First-principles data

aqueous [Cu(C5H10NO2S)(H2O)3]⁺, octahedral, doublet, ligand bound by 1 amine N, 1 carboxyl O and 1 thioether S; ligand, in any protonation state: L-methioninate
functional: B3LYP-D4/C-PCM with 12 explicit outer waters
mean copper–carboxyl oxygen bond length: 1.987 Å
average distance from copper to the coordinated amino nitrogen: 2.005 Å
mean bond length from Cu to the ligand's thioether S: 2.823 Å
average Cu–OH₂ bond length: 2.170 Å
number of H-bonds donated by the solute to the outer waters: 6
number of hydrogen bonds donated to the solute by outer-shell water molecules: 5

BN [F-43m], S on N's site next to a vacancy of B, charge -1, spin 1/2, about C3v symmetry, nucleus: B with 4 N at 1.51 to 1.60 Å, 3.52 Å from the atom with the most spin, mean of 3 alike
functional: HSE
remark: in a test radical the isotropic part was over 25% off the all-electron value
A(¹¹B) principal value (smallest in magnitude): -1.07 MHz
intermediate-magnitude principal value of A(¹¹B): -1.85 MHz
boron-11 HFC principal value (largest in magnitude): 2.93 MHz
core contribution to A_iso(¹¹B): -0.18 MHz

Pca2₁ ZrO2 with an uncompensated oxygen-vacancy concentration of 1.56% of the O sublattice, epitaxially constrained to the polar phase's 0% biaxially strained (001) plane, in its own most stable orientation, Zr32O63 cell
functional: GGA-PBEsol
remark: not checked against measurements
energy above the polar Pca2_1 film: 0.0 meV per formula unit

amorphous In2O3, metal with a share of the trapped electrons at interstitial H (charge -1; with two electrons trapped on metals)
functional: HSE06 ΔSCF on r²SCAN geometries
remark: not checked against measurements; a learned potential made the glass; most sites may ionize in a larger cell; some sites aren't minima in HSE06; most sites include a lasting rearrangement of the glass; most sites are probably less stable than at charge +1
1σ of the In 3d CLS (N = 63 sites with In as that atom): 0.25 eV

cubic AlNi [Pm-3m], osmium on the aluminum site, chemical potentials bounded by the elemental phases or spontaneous vacancy formation, competing compounds not considered
functional: optB86b-vdW on r²SCAN geometries
remark: not checked against measurements
Os impurity formation energy in the Ni-rich limit, referenced to bulk Os: 1.21 eV
Os impurity formation energy in the Al-rich limit, referenced to bulk Os: 2.28 eV

non-crystalline Ga2O3, O atom (bonded to 3 Ga; to 4 Ga without the defect; 2.32 Å from the defect) at an O vacancy (charge 0; the missing O was bonded to 3 Ga; nearest metals Ga at 1.7 Å, Ga at 1.7 Å, Ga at 2.1 Å, Ga at 3.1 Å and Ga at 3.2 Å)
functional: r²SCAN
remark: not checked against measurements; a learned potential made the glass; with the core hole its sign may differ
O 1s binding energy shift in the initial-state approximation, relative to the O mean in the pristine film: -0.55 eV
O 1s BE shift (initial state only, same atom, defective minus pristine): -0.19 eV

α-quartz SiO2 [P3_221], fluorine–hafnium defect pair (F_O–Hf_Si), N↑ − N↓ equivalent to 1 μB at q = 0 and 0 μB at q = -1, higher-lying local minimum at q = -1
functional: r²SCAN
remark: it has rearranged away from the named sites; one charge is never the lowest (negative U); such energies were too low in their lab check
vertical optical emission energy, conduction band to defect, charge 0 before capture: 0.81 eV
vertical defect-to-conduction-band transition energy, initial charge -1: 4.46 eV
classical (Franck-Condon) emission energy for radiative hole capture at charge -1: 2.14 eV
vertical photoionisation energy for hole release from charge state 0: 5.80 eV

reactant complex of the gas-phase addition MoO2(acac)2 + BCl3 → MoO(BCl2O)(acac)2Cl, singlet; acac: acetylacetonate
functional: r²SCAN-D4//ωB97X-D3(BJ) (ωB97X-V for some structures)
remark: not checked against measurements
enthalpy minus the summed enthalpies of the isolated reactants, all at 298 K: -88.6 kJ/mol

baddeleyite-type HfO2, lanthanum–hydrogen defect pair (La_Hf–H_i), charge -2, C1 symmetry, local vibrational mode: the 3rd highest of 3
functional: PBEsol at r²SCAN's lattice
harmonic vibrational frequency (96-site supercell, single k-point): 931 cm-1

free-standing 1T-SnSe2 monolayer with Si at the Se site
functional: HSE
remark: the same atoms are lower as another defect; such values missed their lab check
(+/2+) charge transition level above the VBM: 0.62 eV
(+/2+) charge transition level below the CBM: 0.90 eV
vacuum-aligned ε(+2/+1): -5.96 eV
(0/+) charge transition level above the VBM: 0.87 eV
(0/+) charge transition level below the CBM: 0.65 eV
vacuum-aligned ε(+1/0): -5.71 eV

zincblende InP, platinum in an interstitial position, charge-neutral
functional: r²SCAN + T-matrix and Boltzmann transport
remark: this method missed its lab check; rough, as an atom is too loosely held to be harmonic
phonon thermal conductivity at room temperature and a defect density of 1 × 10¹⁷ cm⁻³: 62.5 W/(m·K)
κ_L at room temperature with 1 × 10¹⁸ defects/cm³: 53.4 W/(m·K)
phonon thermal conductivity at room temperature and a defect density of 1 × 10¹⁹ cm⁻³: 31.3 W/(m·K)
300 K lattice thermal conductivity at a defect density of 1E20 cm-3: 11.2 W/(m·K)

reaction of H3PO4 with Ge(OH)3–OSiH3 (model compound for oxidized SiGe) that cleaves the Ge–O linkage in aqueous solution, associative path, 1 extra explicit water, 1 M etchant
functional: ωB97M-V/SMD//B3LYP-D4
remark: this method missed its lab check
Gibbs free energy of activation ΔG‡ at 25 °C for the greatest climb from the reactants or any previously reached minimum: 41.9 kJ/mol
base-10 logarithm of the per-bond Eyring rate in s⁻¹ at 25 °C and an etchant concentration of 1 mol L⁻¹: 5.5
dilute-limit log k at 25 °C (k = second-order Eyring rate constant per bond in M⁻¹ s⁻¹): 5.5

amorphous Ga-Zn oxide (Ga:Zn = 1:1), O atom (bonded to 2 Ga and 1 Zn; 2.45 Å from the defect) at an O vacancy holding one H (charge +1; as H on metal; the missing O was bonded to 2 Ga and 1 Zn; nearest metals Ga at 1.8 Å, Ga at 1.9 Å, Zn at 2.6 Å, Zn at 2.9 Å and Ga at 3.3 Å)
functional: r²SCAN
remark: not checked against measurements; a learned potential made the glass; without the cell's charged background, about 0.2 eV higher per unit of positive charge; with the core hole its sign may differ
O 1s binding energy shift in the initial-state approximation, relative to the O mean in the pristine film: 0.35 eV
O 1s BE shift (initial state only, same atom, defective minus pristine): 0.18 eV

zinc-blende AlAs [F-43m], Sn on Al's site, charge +1, atom: As with 3 Al at 2.47 Å and 1 Sn at 2.60 Å, 2.6 Å from the defect
functional: HSE06 ΔSCF on r²SCAN geometries
remark: such values missed their lab check; one k-point can split like atoms by about 0.3 eV
binding-energy shift of the As 3d photoemission peak from its position in the defect-free material: 0.64 eV

baddeleyite (ZrO2), hafnium–nitrogen defect pair (Hf_Zr–N_O), charge +2, spin 1/2, on the O site with 3 Zr at a mean 2.09 Å, about C1 symmetry, nucleus: Hf with 6 O at 2.06 to 2.25 Å and 1 N at 2.24 Å, part of the defect, 2.24 Å from the atom with the most spin
functional: PBEsol on HSE06 geometries
remark: the isotropic part lacks core polarization
A_iso(¹⁷⁷Hf): -12.7 MHz
¹⁷⁷Hf dipolar HFC A_dip (A∥ = A_iso + 2A_dip): -0.62 MHz

cubic HfN [Fm-3m], decohesion between adjacent (111) planes, 3.20 Å × 5.54 Å simulation cell, separated along a stepped cut
functional: r²SCAN+rVV10 on r²SCAN geometries
remark: not checked against measurements; r2SCAN probably overstates the clean faces' magnetism
work of cleavage into two relaxed surfaces with the energetically most favourable structure found at the r2SCAN level: 5.74 J m⁻²